With HSE06, we obtain for PdTa₂Te₆ in C2/m (remark: doubtful: it includes the strain energy of another functional's geometry) a formation energy of -0.5 eV per atom.
Calculations on As_{Sn} in Ca₃Al₄Sn₂ in P31m (site fraction 1/6) with r²SCAN+SOC yield a density of states within about 0.4 eV of the Fermi level of 0.320 states/eV per atom.
With r²SCAN, we obtain for Nb_{Si} in SrSiO₃ in Pm3̄m (x_Nb = 7.14%) a lattice constant a of 3.689 Å, a mean distance from the doped site to its 6 nearest neighbours of 2.016 Å and a change in volume per atom of 2.586 %.
With GGA-PBEsol, we obtain for NaLiRu2O6 in C2 a density of states within about 0.4 eV of the Fermi level of 0.470 states/eV per atom.
With GGA-PBEsol, we obtain for a neutral Se vacancy (site 2 of 3) in LaY4Se5 in R-3m (30-atom cell) a density of states within about 0.4 eV of the Fermi level of 0.514 states/eV per atom.
Calculations on F substituting for B in La3Rh9B2Sb in P-3m1 (1 in 4) with r²SCAN yield a mean distance from the doped site to its 6 nearest neighbours of 2.584 Å and a change in volume per atom of 0.441 %.
With r²SCAN, we obtain for Re_{W} in WGe₂ in I4/mmm (site fraction 1/9) a substitution energy of 0.2 eV.
Calculations on Ni₃PtTiSi₃ in Cmm2 with r²SCAN (remark: doubtful: the cell and its end members may not have kept one structure) yield an energy of mixing from Ni4TiSi3 and Pt4TiSi3 in the Cmm2 structure of 53.86 meV/atom.
Calculations on MgLu₂Ni₉ in R3m with GGA-PBEsol yield a volume of 13 Å³ per atom.
With rVV10, we obtain for a sheet of HMnCl₃ in P1̄ (N = 2 layers) (remark: not the ground state) a net magnetic moment of 1.0 μB per atom.
Calculations on V_{Ta}⁰ (site 2 of 5) in Ta₁₁Nb in C2/m (Ta-rich limit, 36-atom supercell) with HSE06 (remark: doubtful: it includes the strain energy of another functional's geometry) yield a formation energy of 3.2 eV.
With r²SCAN, we obtain for Ni_{Al} (site 1 of 2) in D022 NbAl₃ (site fraction 1/27) a density of states within about 0.4 eV of the Fermi level of 0.338 states/eV per atom.
Calculations on Pt_{Si}⁰ (5-fold site) in BaPtSi₃ in I4mm (25-atom supercell, elemental reference states) with HSE06 (remark: doubtful: it includes the strain energy of another functional's geometry) yield a formation energy of -1.3 eV.
Calculations on Mg_{In} (5-fold site) in CaAg₂In₂ in Fmmm (site fraction 1/12) with LDA yield a density of states within about 0.4 eV of the Fermi level of 0.449 states/eV per atom.
Calculations on NaMg₂AlS₄(100) surface in I4̄2m (slab thickness = 6.0 Å) with WC yield an electron affinity of 3.4 eV.
Calculations on Ti₃Sn in Pm3̄m with LDA yield a density of states within about 0.4 eV of the Fermi level of 1.535 states/eV per atom.